Q: What does DD-r²SCANH with spin-orbit coupling give for Cu2CdSiTeSe3 in Cm?
A: The excess of the least direct gap over the band gap by DD-r2SCANH is 0.00 eV.

Task: estimate the DD-r²SCANH result for SiB4O8 in C2.
Answer: excess of the least direct gap over the band gap by DD-r2SCANH 0.34 eV

Task: estimate the DD-r²SCANH result for zinc blende lithium fluoride.
Answer: excess of the least direct gap over the band gap by DD-r2SCANH 0.00 eV

Task: estimate the DD-r²SCANH with spin-orbit coupling result for HgZnBe2Te4 in Pmm2.
Answer: excess of the least direct gap over the band gap by DD-r2SCANH 0.00 eV

Q: What does DD-r²SCANH give for LiHoMgWN4 in Pc (remark: 4f levels left out)?
A: The excess of the least direct gap over the band gap by DD-r2SCANH is 0.46 eV.

Task: estimate the DD-r²SCANH with spin-orbit coupling result for KNaNbOF5 in Pna21.
Answer: excess of the least direct gap over the band gap by DD-r2SCANH 0.00 eV

Task: estimate the DD-r²SCANH result for CoAl(BO3)2 in P2/c.
Answer: excess of the least direct gap over the band gap by DD-r2SCANH 0.03 eV

Q: What does DD-r²SCANH give for lithium oxide in P42/mnm?
A: The excess of the least direct gap over the band gap by DD-r2SCANH is 0.00 eV.

Task: estimate the DD-r²SCANH with spin-orbit coupling result for barium iodate in Fdd2.
Answer: excess of the least direct gap over the band gap by DD-r2SCANH 0.11 eV

Q: What does DD-r²SCANH with spin-orbit coupling give for Cs2ScRe(CN)6 in Fm-3m?
A: The excess of the least direct gap over the band gap by DD-r2SCANH is 0.22 eV.

Q: What does DD-r²SCANH with spin-orbit coupling give for LiHgAsS4 in I-4?
A: The excess of the least direct gap over the band gap by DD-r2SCANH is 0.02 eV.

Task: estimate the DD-r²SCANH with spin-orbit coupling result for Rb5SnP3 in Pnma.
Answer: excess of the least direct gap over the band gap by DD-r2SCANH 0.00 eV

Task: estimate the DD-r²SCANH with spin-orbit coupling result for niobium iron antimonide half-Heusler.
Answer: excess of the least direct gap over the band gap by DD-r2SCANH 0.69 eV

Q: What does DD-r²SCANH with spin-orbit coupling give for sodium antimonite in Cc?
A: The excess of the least direct gap over the band gap by DD-r2SCANH is 0.24 eV.

Task: estimate the DD-r²SCANH with spin-orbit coupling result for BeAl2Se4 in P-42m.
Answer: excess of the least direct gap over the band gap by DD-r2SCANH 0.00 eV

Q: What does DD-r²SCANH with spin-orbit coupling give for Zn2InAsSe2 in P3m1?
A: The excess of the least direct gap over the band gap by DD-r2SCANH is 0.00 eV.